formula & space group & theory & remark & result \\
\hline
NaGaS$_2$ & #140 & HSE06 hybrid DFT & - & hole mass (harmonic mean over directions) 0.855 m_e; shear modulus (Hill average) 14.54 GPa; Young's modulus (Hill average) 38.03 GPa; elastic constant C11 58.97 GPa; elastic constant C12 24.40 GPa; elastic constant C13 6.50 GPa \\
AuBS2 & I-42d & vdW-DF2 & - & hole mass (harmonic mean over directions) 0.849 m_e \\
InGa4PAs4 & R3m & r2SCAN meta-GGA & - & hole mass (harmonic mean over directions) 0.150 m_e \\
CaZnAsF & P4/nmm & HLE17 & doubtful & hole mass (harmonic mean over directions) 0.487 m_e \\
Ca$_2$Zn$_2$AsS$_2$Cl & #44 & OFR2 & - & hole mass (harmonic mean over directions) 0.831 m_e \\
NiGeO$_3$ & #148 & HSEsol & doubtful & hole mass (harmonic mean over directions) 2.205 m_e \\
CsRbLi$_4$As$_2$ & #25 & MVS & doubtful & hole mass (harmonic mean over directions) 0.541 m_e \\
SrMg2PAs & P3m1 & DFT (PBEsol) & - & hole mass (harmonic mean over directions) 0.287 m_e; shear modulus (Hill average) 39.91 GPa; Young's modulus (Hill average) 96.13 GPa; elastic constant C11 107.8 GPa; elastic constant C12 33.07 GPa \\
Ba$_3$OS$_2$ & #164 & OFR2 & - & hole mass (harmonic mean over directions) 0.683 m_e \\
CsK$_3$Au$_2$BiSb & #6 & DFT (PBEsol) & doubtful & hole mass (harmonic mean over directions) 1.717 m_e \\
Li$_2$ScYSe$_4$ & #10 & r²SCAN+D3(BJ) & - & hole mass (harmonic mean over directions) 0.623 m_e \\
Rb$_3$BrI$_2$ & #164 & BLYP & - & hole mass (harmonic mean over directions) 1.621 m_e; shear modulus (Hill average) 5.63 GPa; Young's modulus (Hill average) 14.47 GPa; elastic constant C11 18.17 GPa; elastic constant C12 6.67 GPa \\